First-principles data

Formula, Symmetry, Case, Method, Remark, Result
wurtzite GaN, P63mc, "S on N's site next to interstitial H, net spin 1 μB at charge +1 and 0 μB at charge 0, in a metastable form at charge +1", HISS, one charge is never the lowest (negative U); the pair isn't bound at some charges; such values missed their lab check, "vertical transition energy for radiative electron capture, initial charge state +1 1.19 eV; vertical electron photoionization energy of the defect in charge state 0 3.37 eV; vertical emission energy for radiative hole capture at charge state 0 0.69 eV; Franck-Condon photoionization energy for hole release from charge +1 2.87 eV"
bixbyite indium oxide, -, "Zn–vacancy defect pair (Zn_In–V_In), 6-fold O-coordinated In site (mean distance 2.18 Å) and 6-fold O-coordinated In site (mean distance 2.19 Å), total magnetic moment 2 μB for q = 0 and 1 μB for q = -1", DD-r²SCAN, the host also self-traps holes; such values missed their lab check, vertical emission energy for radiative hole capture at charge state -1 0.63 eV
cubic yttrium oxide, Ia-3, "Co-on-Y substitution (Co_Y), on Y bonded to 6 O at 2.28 Å on average, magnetization 5 μB per cell at charge +3 and 6 μB per cell at charge +2", HISS, the same atoms are lower as another defect; may be a broken-symmetry spin state; the spin is unsure; a lower electronic state was found; such values missed their lab check, "vertical transition energy for radiative electron capture, initial charge state +3 4.17 eV"
rutile titanium dioxide, -, "Ru-on-Ti substitution (Ru_Ti), total magnetic moment 2 μB for q = 0 and 1 μB for q = -1", HISS, depends on the cell's size; the host also self-traps holes; such values missed their lab check, vertical emission energy for radiative hole capture at charge state -1 1.74 eV; Franck-Condon photoionization energy for hole release from charge 0 3.38 eV
HZO, Pc, "Sc-on-Hf substitution (Sc_Hf), total magnetic moment 1 μB for q = 0 and 0 μB for q = -1", HSE06, the same atoms are lower as another defect; such energies were too low in their lab check, "vertical transition energy for radiative electron capture, initial charge state 0 3.60 eV"
wurtzite AlN, P63mc, "Ca on Al's site next to a vacancy of N, net spin 1 μB at charge +1 and 0 μB at charge 0", HSE06, such energies were too low in their lab check, "vertical transition energy for radiative electron capture, initial charge state +1 2.54 eV; vertical electron photoionization energy of the defect in charge state 0 5.03 eV; vertical emission energy for radiative hole capture at charge state 0 0.57 eV; Franck-Condon photoionization energy for hole release from charge +1 3.05 eV"
gallium phosphide, -, "Cl-on-P substitution (Cl_P), total magnetic moment 1 μB for q = +1 and 0 μB for q = 0", HISS, one charge is never the lowest (negative U); such values missed their lab check, "vertical transition energy for radiative electron capture, initial charge state +1 0.23 eV; vertical electron photoionization energy of the defect in charge state 0 2.34 eV; vertical emission energy for radiative hole capture at charge state 0 0.20 eV; Franck-Condon photoionization energy for hole release from charge +1 2.31 eV"
ZnTe, F-43m, "vacancy of Zn, net spin 1 μB at charge -1 and 0 μB at charge -2", HSE06, such energies were too low in their lab check, "vertical transition energy for radiative electron capture, initial charge state -1 1.63 eV; Franck-Condon photoionization energy for hole release from charge -1 0.61 eV"
β-gallium oxide, -, "Be–vacancy defect pair (Be_Ga–V_O), 4 O around the Ga site (mean 1.84 Å) and 3 Ga around the O site (mean 1.91 Å), M = 1 μ_B for charge 0, 0 μ_B for charge -1, charge -1 in its metastable form", r2SCAN, one charge is never the lowest (negative U); the host also self-traps holes; such energies were too low in their lab check, vertical emission energy for radiative hole capture at charge state -1 1.15 eV
monoclinic hafnium oxide, -, "Fe interstitial (Fe_i), total magnetic moment 3 μB for q = +3 and 4 μB for q = +2", HSE06, a lower electronic state was found; the host also self-traps holes; such energies were too low in their lab check, vertical emission energy for radiative hole capture at charge state +2 0.48 eV; Franck-Condon photoionization energy for hole release from charge +3 3.20 eV
gallium arsenide, -, "Nb-on-Ga substitution (Nb_Ga), total magnetic moment 1 μB for q = +1 and 2 μB for q = 0", r2SCAN, such energies were too low in their lab check, "vertical transition energy for radiative electron capture, initial charge state +1 0.74 eV; vertical electron photoionization energy of the defect in charge state 0 0.92 eV; Franck-Condon photoionization energy for hole release from charge +1 0.22 eV"
hexagonal lanthanum oxide, P-3m1, "O self-interstitial (O_i), total magnetic moment 1 μB for q = -1 and 0 μB for q = -2", HSE06, one charge is never the lowest (negative U); the host also self-traps holes; such energies were too low in their lab check, vertical emission energy for radiative hole capture at charge state -2 0.41 eV; Franck-Condon photoionization energy for hole release from charge -1 2.94 eV